Simulation summary

We ran PBEsol ΔSCF on r²SCAN+rVV10 geometries on a C atom (in a molecule with no bond to the surface; bonded to 2 H, N and C; C-N 1.46 Å, C-C 1.53 Å; one of 5 alike) of intact adsorbed Ta(NtBu)(NEt2)3 on NH2/NH-terminated β-Si3N4(0001) with 6.0 NH2 nm⁻² and 6.0 NH nm⁻² (adsorbate coverage of 0.67 per nm²) (remark: its lab check passed, but had no case like this) and found that its C 1s binding energy (referenced to the vacuum level of the adsorbate-free surface, calibrated to one measured line) is 290.23 eV.
When the C_O–La_Hf complex in ordered Hf0.5Zr0.5O2 in Pc, No. 7 (polar orthorhombic polymorph, (001) planes occupied alternately by hafnium and zirconium, defect of net charge +1 at the oxygen position 2.12 to 2.24 Å from 2 Hf and 2.15 to 2.26 Å from 2 Zr) is calculated with r2SCAN meta-GGA (remark: such values missed their lab check), the initial-state shift in O 1s core-electron binding energy (ΔCEBE) from its perfect-crystal value, for a single atom 4.6 Å from the defect center is 0.41 eV and the initial-state shift in O 1s core-electron binding energy (ΔCEBE) from its perfect-crystal value, for a single atom 5.0 Å from the defect center is 0.43 eV.
When an O atom (bonded to 3 In and 1 Ga; 3.98 Å from the defect) at interstitial H (charge -1; as H on metal; nearest metals In at 1.9 Å, In at 2.2 Å, Ga at 2.8 Å, Zn at 2.9 Å and In at 2.9 Å) in a-InGaZnO (In:Ga:Zn = 3:1:1) is calculated with HSE06 on r²SCAN geometries (remark: such values missed their lab check; a learned potential made the glass; usually not the lowest form at this charge), the oxygen-17 quadrupolar coupling C_Q is -1.45 MHz.
We ran r2SCAN meta-GGA on solute Rh atoms in TiSi2 in Cmcm, No. 63 (chemical potentials bounded by the elemental phases or spontaneous vacancy formation, competing compounds not considered) (remark: not checked against measurements) and found that its equilibrium activation energy for diffusion by the interstitial mechanism, relative to its most stable site (Ti-rich limit) is 4.99 eV and its equilibrium activation energy for diffusion by the interstitial mechanism, relative to its most stable site (Si-rich limit) is 4.28 eV.
We ran harmonic transition-state theory on RPBE//rev-vdW-DF2 on SiH2I2* → SiH2I* + I* on Ru/Si-terminated CsCl-type RuSi(110) with 12.3 F/nm² preadsorbed (slab area 0.97 × 10⁻¹⁴ cm² per cell) (remark: the layer has a lower arrangement that the search missed; the surface itself rearranges; counts from the reactant's rearranged layer; the top may be too high, as its layer is in a higher form than the reactant's; may include a further rebuilding of the surface; only an estimate, as no saddle converged; further bonds break past the saddle) and found that its log10 of the probability of reaction per impinging gas molecule at 300 °C, provided the layer does not block it is -29.3.
We ran r2SCAN meta-GGA on the C vacancy at the Lomer dislocation in C in Fd-3m, No. 227 (Burgers vector 1/2⟨110⟩, line along ⟨110⟩, glide plane (001), core structure: 5/7 ring, one defect per 10.1 Å of line) (remark: this method missed its lab check in Si; the crystal between the cell's cores is strongly sheared) and found that its binding energy to the dislocation (positive = attractive) at a Fermi level 0.05 eV above the VBM is 2.14 eV and its binding energy to the dislocation (positive = attractive) at a Fermi level 3.5 eV above the VBM is 2.88 eV.
We ran r2SCAN meta-GGA on an O atom (bonded to 2 Ga and 1 Zn; 2.40 Å from the defect) at an O vacancy holding one H (charge -1; as H on metal; the missing O was bonded to 3 Ga and 1 Zn; nearest metals Ga at 1.6 Å, Ga at 1.7 Å, Ga at 2.3 Å, Zn at 2.6 Å and Ga at 3.4 Å) in amorphous Ga-Zn mixed oxide with a molar Ga-to-Zn ratio of 5:1 (remark: such values missed their lab check; a learned potential made the glass; metals trap two of the electrons) and found that its oxygen-17 quadrupolar coupling C_Q is 4.77 MHz and its EFG asymmetry parameter η is 0.56.
We ran r²SCAN+rVV10 on w-AlN with 6.25% Hf and 2.08% compensating vacancies on the cation sublattice ((0001) thin film, in-plane biaxial strain -1%, one Al44Hf3N48 quasirandom supercell, homogeneous ferroelectric switching along the path through the planar h-BN-like configuration) (remark: not checked against measurements) and found that its polarization switching barrier is 423.9 meV per formula unit, its energy difference between the reversed and initial states at fixed dopant positions is 2.9 meV per formula unit and its P_sp (half the switching charge along c) is 133.2 μC cm⁻².
When the reaction MoOCl4(g) + 4 Al(CH3)3(g) → Mo(s) + 4 Al(CH3)2Cl(g) + CO(g) + 3 CH4(g) is calculated with r²SCAN+rVV10//rev-vdW-DF2 (remark: this method missed its lab check, putting depositions too far uphill), the E_elec(products) − E_elec(reactants) is -4.06 eV, the reaction free energy ΔG(T = 200 °C, p_i = 1 bar for each gas) is -5.81 eV, the reaction free energy ΔG(T = 300 °C, p_i = 1 bar for each gas) is -6.17 eV and the reaction free energy ΔG(T = 400 °C, p_i = 1 bar for each gas) is -6.52 eV.
When the reaction of H2O2 with VO(OH)2–OVO(OH)2 (model compound for V2O5) in water that cleaves the V–O linkage but not the reagent's O–O bond (3 extra explicit H2O, [etchant] = 1 M, incoming ligand coordinates to the metal first) is calculated with r²SCAN-D4/SMD//B3LYP-D4 (remark: this method missed its lab check; the metal has fewer neighbors than in many solids, so may react far more easily than its film; the metal may hold too few waters; ωB97M-V's barriers on metals are below measured ones; forms with a further bridge, which can be much lower, were left out), the Gibbs free energy of activation ΔG‡ at 25 °C for the greatest climb from the reactants or any previously reached minimum is 47.1 kJ mol⁻¹ and the log10 of the Eyring rate constant per bond (s⁻¹) at 25 °C and 1 M etchant is 4.5.
When the reaction Ni(tmeda)* → Ni* + tmeda* on Si-terminated NiSi2(111) precovered with 15.6 Ni per nm² (1.15 nm² cell, tmeda: tetramethylethylenediamine) is calculated with rev-vdW-DF2 (remark: this method missed its lab check on clean surfaces' barriers; the barrier may be too high, as the path starts above the reactants' lowest state; the saddle has no imaginary mode on a rigid slab; the program warned about an electronic state), the reaction barrier measured from the adsorbed reactant is 0.63 eV, the reverse barrier referenced to the products adsorbed separately is 0.69 eV and the coverage-induced shift of the transition-state energy from its clean-surface value, both relative to the gas phase is 0.52 eV.
When a C atom (bonded to 4 Si at 1.75 to 1.88 Å; 2.5 Å from the defect's centre; 1.6 Å into the 4H-SiC from the interface at the Si face (0001) of 4H-SiC) at a C dangling bond (backed by three Si, a C adatom over a second-layer C) with N in place of the C (charge 0; 0.3 Å into the amorphous SiO2 from the interface at the Si face (0001) of 4H-SiC) in a stack of SiO2 on the polar faces of 4H-SiC is calculated with HSE06 ΔSCF (remark: atoms' shifts narrowly missed their lab check; one small model of the interface; atoms move off their sites), the E_B(C 1s) − ⟨E_B⟩(C 1s inside defect-free 4H-SiC) is -0.25 eV.